DFT results

Formula & Case & Functional & Remark & Result \\
\hline
regular Ge-Si bond near the SiO2/Ge(001) interface & site with 2 Ge, 1 O and 1 Si neighbors in amorphous SiO2, 0.2 Å away from interface 2 & HSE06 & one site in one model; one charge is only metastable; a lower state of another sort isn't counted; includes a wider rearrangement of the stack; the defect moves or rebonds away from this site; this method missed its lab check; includes rebonding & vertical trap level ET − EV(Ge) for charge +1 → 0 0.35 eV; E_relax after vertical transition (+1 → 0) 0.58 eV; total mass-weighted displacement, +1/0 21.6 amu^½ Å \\
near-interface Ge vacancy in GeO2/Ge(001) & depth 8.4 Å in Ge (interface 2), site coordinated by 4 Ge & HSE06 & one site in one model; one charge is only metastable; not converged with the cell's size; this method missed its lab check & vertical trap level ET − EV(Ge) for charge -3 → -4 1.04 eV; E_relax after vertical transition (-3 → -4) 0.13 eV; vertical trap level ET − EV(Ge) for charge -4 → -3 0.84 eV; E_relax after vertical transition (-4 → -3) 0.07 eV; total mass-weighted displacement, -3/-4 2.3 amu^½ Å \\
vacant O site near the junction of Al2O3 with the (001) surface of Ge & in a-Al2O3 at a distance of 0.4 Å from interface 1, where the upper Ge(001) surface meets Al2O3, position coordinated to 1 Al and 2 Ge & HSE06 & one site in one model; a metastable level; includes a wider rearrangement of the stack; the carrier is trapped on other atoms nearby; its rebonding leaves an atom further out short of a bond; this method missed its lab check & vertical trap level ET − EV(Ge) for charge -1 → -2 0.78 eV; E_relax after vertical transition (-1 → -2) 0.19 eV; vertical trap level ET − EV(Ge) for charge -2 → -1 0.42 eV; E_relax after vertical transition (-2 → -1) 0.17 eV; total mass-weighted displacement, -1/-2 2.7 amu^½ Å \\